Within RPBE on r2SCAN geometries, one impact of a neutral 25 eV Kr atom on single free layer of graphene (incident along the normal, on a line that passes 1.10 Å from C at the top and 1.11 Å from C at the top, slab at 0 K, at the moment of the greatest force on the projectile) (remark: not checked against measurements; one trajectory, not a mean) is found to have a potential energy relative to the slab at rest and the projectile at infinity of 11.66 eV.
One impact of a neutral 25 eV Ar atom on Si(111), with one H on each top Si atom, after 5.2 exchanges per nm² of H for Br (incident along the normal, on a line that passes 0.73 Å from Br 2.2 Å above the top and 0.72 Å from Si at the top, slab at 0 K, at the moment of the greatest force on the projectile) was studied in HSE06 on r2SCAN geometries (remark: not checked against measurements; one trajectory, not a mean), where its potential energy relative to the slab at rest and the projectile at infinity equals 14.75 eV.
One impact of a neutral 35 eV Ar atom on pristine W(110) (incident along the normal, aimed at a point 0.1 Å from the middle of the widest gap between the top atoms, on a line that passes 1.57 Å from W at the top and 1.73 Å from W at the top, slab at 0 K, at the moment of the greatest force on the projectile) was studied in PBEsol on r2SCAN geometries (remark: not checked against measurements; one trajectory, not a mean), where its potential energy relative to the slab at rest and the projectile at infinity equals 14.98 eV.
Within RPBE on r2SCAN geometries, one impact of a neutral 50 eV Kr atom on m-HfO2(-111) fluorinated to 18.3 F atoms/nm² (incident along the normal, aimed at a point 0.1 Å from the highest Hf atom, on a line that passes 0.54 Å from F 1.8 Å above the top and 0.10 Å from Hf at the top, slab at 0 K, at the moment of the greatest force on the projectile) (remark: not checked against measurements; one trajectory, not a mean) is found to have a potential energy relative to the slab at rest and the projectile at infinity of 20.25 eV.